Calculated properties

We ran binary-encounter-Bethe (BEB) theory on Hartree-Fock orbitals with an ωB97M-V threshold on gaseous Te(CF3)Cl (name: chloro(trifluoromethyl)tellurium) (remark: not checked against measurements) and found that its electron-impact ionization rate coefficient (Maxwellian electrons, kT = 2 eV) is 3.3e-16 m³/s, its electron-impact ionization rate coefficient (Maxwellian electrons, kT = 3 eV) is 2.4e-15 m³/s, its electron-impact ionization rate coefficient (Maxwellian electrons, kT = 5 eV) is 1.4e-14 m³/s and its electron-impact ionization rate coefficient (Maxwellian electrons, kT = 10 eV) is 7.3e-14 m³/s. We ran binary-encounter-Bethe (BEB) theory on Hartree-Fock orbitals with an ωB97M-V threshold on gaseous RuH2F2 (name: difluorodihydridoruthenium) (remark: not checked against measurements; Hartree-Fock's electronic state may differ from DFT's) and found that its electron-impact ionization rate coefficient (Maxwellian electrons, kT = 2 eV) is 4.1e-17 m³/s, its electron-impact ionization rate coefficient (Maxwellian electrons, kT = 3 eV) is 5.1e-16 m³/s, its electron-impact ionization rate coefficient (Maxwellian electrons, kT = 5 eV) is 4.8e-15 m³/s and its electron-impact ionization rate coefficient (Maxwellian electrons, kT = 10 eV) is 3.4e-14 m³/s. When gaseous PI2 (name: phosphorus diiodide) is calculated with binary-encounter-Bethe (BEB) theory on Hartree-Fock orbitals with an ωB97M-V threshold (remark: not checked against measurements), the electron-impact ionization rate coefficient (Maxwellian electrons, kT = 2 eV) is 8.2e-16 m³/s, the electron-impact ionization rate coefficient (Maxwellian electrons, kT = 3 eV) is 5.6e-15 m³/s, the electron-impact ionization rate coefficient (Maxwellian electrons, kT = 5 eV) is 3e-14 m³/s and the electron-impact ionization rate coefficient (Maxwellian electrons, kT = 10 eV) is 1.3e-13 m³/s. When gaseous Nb(NtBu)(NEt2) (name: (tert-butylimido)(diethylamido)niobium) is calculated with binary-encounter-Bethe (BEB) theory on Hartree-Fock orbitals with an ωB97M-V threshold (remark: not checked against measurements; Hartree-Fock's electronic state may differ from DFT's; a ground state's spin is unsure), the electron-impact ionization rate coefficient (Maxwellian electrons, kT = 2 eV) is 1.8e-15 m³/s, the electron-impact ionization rate coefficient (Maxwellian electrons, kT = 3 eV) is 9.3e-15 m³/s, the electron-impact ionization rate coefficient (Maxwellian electrons, kT = 5 eV) is 4.8e-14 m³/s and the electron-impact ionization rate coefficient (Maxwellian electrons, kT = 10 eV) is 2.2e-13 m³/s. When gaseous SOF4 (name: thionyl tetrafluoride) is calculated with binary-encounter-Bethe (BEB) theory on Hartree-Fock orbitals with an ωB97M-V threshold (remark: not checked against measurements), the electron-impact ionization rate coefficient (Maxwellian electrons, kT = 2 eV) is 1.2e-17 m³/s, the electron-impact ionization rate coefficient (Maxwellian electrons, kT = 3 eV) is 2e-16 m³/s, the electron-impact ionization rate coefficient (Maxwellian electrons, kT = 5 eV) is 2.5e-15 m³/s and the electron-impact ionization rate coefficient (Maxwellian electrons, kT = 10 eV) is 2.3e-14 m³/s. When gaseous Ti(NMe2)4 (name: tetrakis(dimethylamido)titanium (TDMAT)) is calculated with binary-encounter-Bethe (BEB) theory on Hartree-Fock orbitals with an ωB97M-V threshold (remark: not checked against measurements; Hartree-Fock's electronic state may differ from DFT's), the electron-impact ionization rate coefficient (Maxwellian electrons, kT = 2 eV) is 1.5e-15 m³/s, the electron-impact ionization rate coefficient (Maxwellian electrons, kT = 3 eV) is 9e-15 m³/s, the electron-impact ionization rate coefficient (Maxwellian electrons, kT = 5 eV) is 4.9e-14 m³/s and the electron-impact ionization rate coefficient (Maxwellian electrons, kT = 10 eV) is 2.4e-13 m³/s. When gaseous OsO2Cl2 (name: dichlorodioxoosmium) is calculated with binary-encounter-Bethe (BEB) theory on Hartree-Fock orbitals with an ωB97M-V threshold (remark: not checked against measurements; Hartree-Fock's electronic state may differ from DFT's), the electron-impact ionization rate coefficient (Maxwellian electrons, kT = 2 eV) is 1.4e-16 m³/s, the electron-impact ionization rate coefficient (Maxwellian electrons, kT = 3 eV) is 1.4e-15 m³/s, the electron-impact ionization rate coefficient (Maxwellian electrons, kT = 5 eV) is 1.1e-14 m³/s and the electron-impact ionization rate coefficient (Maxwellian electrons, kT = 10 eV) is 7e-14 m³/s. When gaseous V(SH) (name: (sulfanyl)vanadium) is calculated with binary-encounter-Bethe (BEB) theory on Hartree-Fock orbitals with an ωB97M-V threshold (remark: not checked against measurements; Hartree-Fock's electronic state may differ from DFT's), the electron-impact ionization rate coefficient (Maxwellian electrons, kT = 2 eV) is 1e-15 m³/s, the electron-impact ionization rate coefficient (Maxwellian electrons, kT = 3 eV) is 5.1e-15 m³/s, the electron-impact ionization rate coefficient (Maxwellian electrons, kT = 5 eV) is 2.2e-14 m³/s and the electron-impact ionization rate coefficient (Maxwellian electrons, kT = 10 eV) is 8.3e-14 m³/s. When gaseous Hf(NMe2)4 (name: tetrakis(dimethylamido)hafnium (TDMAH)) is calculated with binary-encounter-Bethe (BEB) theory on Hartree-Fock orbitals with an ωB97M-V threshold (remark: not checked against measurements; Hartree-Fock's electronic state may differ from DFT's), the electron-impact ionization rate coefficient (Maxwellian electrons, kT = 2 eV) is 1.5e-15 m³/s, the electron-impact ionization rate coefficient (Maxwellian electrons, kT = 3 eV) is 9.2e-15 m³/s, the electron-impact ionization rate coefficient (Maxwellian electrons, kT = 5 eV) is 5.1e-14 m³/s and the electron-impact ionization rate coefficient (Maxwellian electrons, kT = 10 eV) is 2.5e-13 m³/s. We ran binary-encounter-Bethe (BEB) theory on Hartree-Fock orbitals with an ωB97M-V threshold on gaseous ScCl2(OiPr) (name: dichloro(isopropoxo)scandium) (remark: not checked against measurements; Hartree-Fock's electronic state may differ from DFT's) and found that its electron-impact ionization rate coefficient (Maxwellian electrons, kT = 2 eV) is 2.6e-16 m³/s, its electron-impact ionization rate coefficient (Maxwellian electrons, kT = 3 eV) is 2.7e-15 m³/s, its electron-impact ionization rate coefficient (Maxwellian electrons, kT = 5 eV) is 2.1e-14 m³/s and its electron-impact ionization rate coefficient (Maxwellian electrons, kT = 10 eV) is 1.2e-13 m³/s. We ran binary-encounter-Bethe (BEB) theory on Hartree-Fock orbitals with an ωB97M-V threshold on gaseous Cr(CO)4 (name: tetracarbonylchromium) (remark: not checked against measurements; Hartree-Fock's electronic state may differ from DFT's) and found that its electron-impact ionization rate coefficient (Maxwellian electrons, kT = 2 eV) is 4.1e-16 m³/s, its electron-impact ionization rate coefficient (Maxwellian electrons, kT = 3 eV) is 2.5e-15 m³/s, its electron-impact ionization rate coefficient (Maxwellian electrons, kT = 5 eV) is 1.4e-14 m³/s and its electron-impact ionization rate coefficient (Maxwellian electrons, kT = 10 eV) is 7.7e-14 m³/s. We ran binary-encounter-Bethe (BEB) theory on Hartree-Fock orbitals with an ωB97M-V threshold on gaseous GeHBr2 (name: dibromogermyl radical) (remark: not checked against measurements) and found that its electron-impact ionization rate coefficient (Maxwellian electrons, kT = 2 eV) is 3.9e-16 m³/s, its electron-impact ionization rate coefficient (Maxwellian electrons, kT = 3 eV) is 3.1e-15 m³/s, its electron-impact ionization rate coefficient (Maxwellian electrons, kT = 5 eV) is 2e-14 m³/s and its electron-impact ionization rate coefficient (Maxwellian electrons, kT = 10 eV) is 9.4e-14 m³/s. We ran binary-encounter-Bethe (BEB) theory on Hartree-Fock orbitals with an ωB97M-V threshold on gaseous TeMe(SH) (name: methyl(sulfanyl)tellurium) (remark: not checked against measurements) and found that its electron-impact ionization rate coefficient (Maxwellian electrons, kT = 2 eV) is 8.1e-16 m³/s, its electron-impact ionization rate coefficient (Maxwellian electrons, kT = 3 eV) is 5e-15 m³/s, its electron-impact ionization rate coefficient (Maxwellian electrons, kT = 5 eV) is 2.5e-14 m³/s and its electron-impact ionization rate coefficient (Maxwellian electrons, kT = 10 eV) is 1.1e-13 m³/s. When gaseous SnH3(SiH3) (name: trihydrido(silyl)tin) is calculated with binary-encounter-Bethe (BEB) theory on Hartree-Fock orbitals with an ωB97M-V threshold (remark: not checked against measurements), the electron-impact ionization rate coefficient (Maxwellian electrons, kT = 2 eV) is 2.9e-16 m³/s, the electron-impact ionization rate coefficient (Maxwellian electrons, kT = 3 eV) is 2.5e-15 m³/s, the electron-impact ionization rate coefficient (Maxwellian electrons, kT = 5 eV) is 1.6e-14 m³/s and the electron-impact ionization rate coefficient (Maxwellian electrons, kT = 10 eV) is 7.9e-14 m³/s. We ran binary-encounter-Bethe (BEB) theory on Hartree-Fock orbitals with an ωB97M-V threshold on gaseous RhMeCl2 (name: dichloro(methyl)rhodium) (remark: not checked against measurements; Hartree-Fock's electronic state may differ from DFT's; a ground state's spin is unsure) and found that its electron-impact ionization rate coefficient (Maxwellian electrons, kT = 2 eV) is 2.3e-16 m³/s, its electron-impact ionization rate coefficient (Maxwellian electrons, kT = 3 eV) is 2.2e-15 m³/s, its electron-impact ionization rate coefficient (Maxwellian electrons, kT = 5 eV) is 1.6e-14 m³/s and its electron-impact ionization rate coefficient (Maxwellian electrons, kT = 10 eV) is 8.9e-14 m³/s. We ran binary-encounter-Bethe (BEB) theory on Hartree-Fock orbitals with an ωB97M-V threshold on gaseous CoO(OH) (name: hydroxooxocobalt) (remark: not checked against measurements; its ionization threshold is unsure; Hartree-Fock's electronic state may differ from DFT's) and found that its electron-impact ionization rate coefficient (Maxwellian electrons, kT = 2 eV) is 5.8e-17 m³/s, its electron-impact ionization rate coefficient (Maxwellian electrons, kT = 3 eV) is 6.2e-16 m³/s, its electron-impact ionization rate coefficient (Maxwellian electrons, kT = 5 eV) is 5e-15 m³/s and its electron-impact ionization rate coefficient (Maxwellian electrons, kT = 10 eV) is 3.1e-14 m³/s. When gaseous MoCl3(OEt) (name: trichloro(ethoxo)molybdenum) is calculated with binary-encounter-Bethe (BEB) theory on Hartree-Fock orbitals with an ωB97M-V threshold (remark: not checked against measurements; Hartree-Fock's electronic state may differ from DFT's), the electron-impact ionization rate coefficient (Maxwellian electrons, kT = 2 eV) is 3e-16 m³/s, the electron-impact ionization rate coefficient (Maxwellian electrons, kT = 3 eV) is 2.7e-15 m³/s, the electron-impact ionization rate coefficient (Maxwellian electrons, kT = 5 eV) is 2.1e-14 m³/s and the electron-impact ionization rate coefficient (Maxwellian electrons, kT = 10 eV) is 1.2e-13 m³/s. When gaseous Ru(PhEt)(cod) (name: (1,5-cyclooctadiene)(ethylbenzene)ruthenium) is calculated with binary-encounter-Bethe (BEB) theory on Hartree-Fock orbitals with an ωB97M-V threshold (remark: not checked against measurements; Hartree-Fock's electronic state may differ from DFT's), the electron-impact ionization rate coefficient (Maxwellian electrons, kT = 2 eV) is 2.1e-15 m³/s, the electron-impact ionization rate coefficient (Maxwellian electrons, kT = 3 eV) is 1.3e-14 m³/s, the electron-impact ionization rate coefficient (Maxwellian electrons, kT = 5 eV) is 6.7e-14 m³/s and the electron-impact ionization rate coefficient (Maxwellian electrons, kT = 10 eV) is 3.2e-13 m³/s. When gaseous C2F6 (name: hexafluoroethane) is calculated with binary-encounter-Bethe (BEB) theory on Hartree-Fock orbitals with an ωB97M-V threshold (remark: not checked against measurements; its ionization threshold is unsure), the electron-impact ionization rate coefficient (Maxwellian electrons, kT = 2 eV) is 7e-18 m³/s, the electron-impact ionization rate coefficient (Maxwellian electrons, kT = 3 eV) is 1.4e-16 m³/s, the electron-impact ionization rate coefficient (Maxwellian electrons, kT = 5 eV) is 2.2e-15 m³/s and the electron-impact ionization rate coefficient (Maxwellian electrons, kT = 10 eV) is 2.3e-14 m³/s. We ran binary-encounter-Bethe (BEB) theory on Hartree-Fock orbitals with an ωB97M-V threshold on gaseous Rh(acac)(C2H4)2 (name: (acetylacetonato)bis(ethylene)rhodium) (remark: not checked against measurements; Hartree-Fock's electronic state may differ from DFT's) and found that its electron-impact ionization rate coefficient (Maxwellian electrons, kT = 2 eV) is 1.1e-15 m³/s, its electron-impact ionization rate coefficient (Maxwellian electrons, kT = 3 eV) is 6.9e-15 m³/s, its electron-impact ionization rate coefficient (Maxwellian electrons, kT = 5 eV) is 4e-14 m³/s and its electron-impact ionization rate coefficient (Maxwellian electrons, kT = 10 eV) is 2e-13 m³/s. We ran binary-encounter-Bethe (BEB) theory on Hartree-Fock orbitals with an ωB97M-V threshold on gaseous RhCl3 (name: rhodium trichloride) (remark: not checked against measurements; Hartree-Fock's electronic state may differ from DFT's; a ground state's spin is unsure) and found that its electron-impact ionization rate coefficient (Maxwellian electrons, kT = 2 eV) is 2.7e-16 m³/s, its electron-impact ionization rate coefficient (Maxwellian electrons, kT = 3 eV) is 2.5e-15 m³/s, its electron-impact ionization rate coefficient (Maxwellian electrons, kT = 5 eV) is 1.7e-14 m³/s and its electron-impact ionization rate coefficient (Maxwellian electrons, kT = 10 eV) is 9.4e-14 m³/s. When gaseous AuMe(PF3) (name: methyl(trifluorophosphine)gold) is calculated with binary-encounter-Bethe (BEB) theory on Hartree-Fock orbitals with an ωB97M-V threshold (remark: not checked against measurements; Hartree-Fock's electronic state may differ from DFT's), the electron-impact ionization rate coefficient (Maxwellian electrons, kT = 2 eV) is 2.6e-16 m³/s, the electron-impact ionization rate coefficient (Maxwellian electrons, kT = 3 eV) is 2.1e-15 m³/s, the electron-impact ionization rate coefficient (Maxwellian electrons, kT = 5 eV) is 1.4e-14 m³/s and the electron-impact ionization rate coefficient (Maxwellian electrons, kT = 10 eV) is 7.8e-14 m³/s. We ran binary-encounter-Bethe (BEB) theory on Hartree-Fock orbitals with an ωB97M-V threshold on gaseous CuH(hfac) (name: (hexafluoroacetylacetonato)hydridocopper) (remark: not checked against measurements; Hartree-Fock's electronic state may differ from DFT's) and found that its electron-impact ionization rate coefficient (Maxwellian electrons, kT = 2 eV) is 1.6e-16 m³/s, its electron-impact ionization rate coefficient (Maxwellian electrons, kT = 3 eV) is 1.4e-15 m³/s, its electron-impact ionization rate coefficient (Maxwellian electrons, kT = 5 eV) is 1.1e-14 m³/s and its electron-impact ionization rate coefficient (Maxwellian electrons, kT = 10 eV) is 7.5e-14 m³/s. When gaseous ZrCl2(NH2) (name: amidodichlorozirconium) is calculated with binary-encounter-Bethe (BEB) theory on Hartree-Fock orbitals with an ωB97M-V threshold (remark: not checked against measurements; Hartree-Fock's electronic state may differ from DFT's), the electron-impact ionization rate coefficient (Maxwellian electrons, kT = 2 eV) is 5.4e-16 m³/s, the electron-impact ionization rate coefficient (Maxwellian electrons, kT = 3 eV) is 3.5e-15 m³/s, the electron-impact ionization rate coefficient (Maxwellian electrons, kT = 5 eV) is 2e-14 m³/s and the electron-impact ionization rate coefficient (Maxwellian electrons, kT = 10 eV) is 9.7e-14 m³/s. We ran binary-encounter-Bethe (BEB) theory on Hartree-Fock orbitals with an ωB97M-V threshold on gaseous GeF2 (name: difluorogermylene) (remark: not checked against measurements) and found that its electron-impact ionization rate coefficient (Maxwellian electrons, kT = 2 eV) is 3.8e-17 m³/s, its electron-impact ionization rate coefficient (Maxwellian electrons, kT = 3 eV) is 4.2e-16 m³/s, its electron-impact ionization rate coefficient (Maxwellian electrons, kT = 5 eV) is 3.6e-15 m³/s and its electron-impact ionization rate coefficient (Maxwellian electrons, kT = 10 eV) is 2.3e-14 m³/s. When gaseous MoOCl(OMe) (name: chloro(methoxo)oxomolybdenum) is calculated with binary-encounter-Bethe (BEB) theory on Hartree-Fock orbitals with an ωB97M-V threshold (remark: not checked against measurements; Hartree-Fock's electronic state may differ from DFT's), the electron-impact ionization rate coefficient (Maxwellian electrons, kT = 2 eV) is 2.1e-16 m³/s, the electron-impact ionization rate coefficient (Maxwellian electrons, kT = 3 eV) is 1.9e-15 m³/s, the electron-impact ionization rate coefficient (Maxwellian electrons, kT = 5 eV) is 1.3e-14 m³/s and the electron-impact ionization rate coefficient (Maxwellian electrons, kT = 10 eV) is 7.7e-14 m³/s. When gaseous SiOI (name: iodooxosilicon) is calculated with binary-encounter-Bethe (BEB) theory on Hartree-Fock orbitals with an ωB97M-V threshold (remark: not checked against measurements), the electron-impact ionization rate coefficient (Maxwellian electrons, kT = 2 eV) is 2.7e-16 m³/s, the electron-impact ionization rate coefficient (Maxwellian electrons, kT = 3 eV) is 2.2e-15 m³/s, the electron-impact ionization rate coefficient (Maxwellian electrons, kT = 5 eV) is 1.4e-14 m³/s and the electron-impact ionization rate coefficient (Maxwellian electrons, kT = 10 eV) is 6.9e-14 m³/s. We ran binary-encounter-Bethe (BEB) theory on Hartree-Fock orbitals with an ωB97M-V threshold on gaseous GaMe2(OPh) (name: dimethyl(phenoxo)gallium) (remark: not checked against measurements) and found that its electron-impact ionization rate coefficient (Maxwellian electrons, kT = 2 eV) is 8.2e-16 m³/s, its electron-impact ionization rate coefficient (Maxwellian electrons, kT = 3 eV) is 5.4e-15 m³/s, its electron-impact ionization rate coefficient (Maxwellian electrons, kT = 5 eV) is 3.1e-14 m³/s and its electron-impact ionization rate coefficient (Maxwellian electrons, kT = 10 eV) is 1.5e-13 m³/s. When gaseous BF3(thf) (name: trifluoro(tetrahydrofuran)boron) is calculated with binary-encounter-Bethe (BEB) theory on Hartree-Fock orbitals with an ωB97M-V threshold (remark: not checked against measurements), the electron-impact ionization rate coefficient (Maxwellian electrons, kT = 2 eV) is 6.7e-17 m³/s, the electron-impact ionization rate coefficient (Maxwellian electrons, kT = 3 eV) is 8.9e-16 m³/s, the electron-impact ionization rate coefficient (Maxwellian electrons, kT = 5 eV) is 8.9e-15 m³/s and the electron-impact ionization rate coefficient (Maxwellian electrons, kT = 10 eV) is 6.6e-14 m³/s. When gaseous FeO(OH)2 (name: dihydroxooxoiron) is calculated with binary-encounter-Bethe (BEB) theory on Hartree-Fock orbitals with an ωB97M-V threshold (remark: not checked against measurements; its ionization threshold is unsure; Hartree-Fock's electronic state may differ from DFT's), the electron-impact ionization rate coefficient (Maxwellian electrons, kT = 2 eV) is 6e-17 m³/s, the electron-impact ionization rate coefficient (Maxwellian electrons, kT = 3 eV) is 6.7e-16 m³/s, the electron-impact ionization rate coefficient (Maxwellian electrons, kT = 5 eV) is 5.8e-15 m³/s and the electron-impact ionization rate coefficient (Maxwellian electrons, kT = 10 eV) is 3.8e-14 m³/s. We ran binary-encounter-Bethe (BEB) theory on Hartree-Fock orbitals with an ωB97M-V threshold on gaseous RhO(OH) (name: hydroxooxorhodium) (remark: not checked against measurements; Hartree-Fock's electronic state may differ from DFT's) and found that its electron-impact ionization rate coefficient (Maxwellian electrons, kT = 2 eV) is 1.2e-16 m³/s, its electron-impact ionization rate coefficient (Maxwellian electrons, kT = 3 eV) is 1.1e-15 m³/s, its electron-impact ionization rate coefficient (Maxwellian electrons, kT = 5 eV) is 8e-15 m³/s and its electron-impact ionization rate coefficient (Maxwellian electrons, kT = 10 eV) is 4.6e-14 m³/s. We ran binary-encounter-Bethe (BEB) theory on Hartree-Fock orbitals with an ωB97M-V threshold on gaseous AlMe2(SiH3) (name: dimethyl(silyl)aluminium) (remark: not checked against measurements) and found that its electron-impact ionization rate coefficient (Maxwellian electrons, kT = 2 eV) is 4.4e-16 m³/s, its electron-impact ionization rate coefficient (Maxwellian electrons, kT = 3 eV) is 3.4e-15 m³/s, its electron-impact ionization rate coefficient (Maxwellian electrons, kT = 5 eV) is 2.1e-14 m³/s and its electron-impact ionization rate coefficient (Maxwellian electrons, kT = 10 eV) is 1.1e-13 m³/s.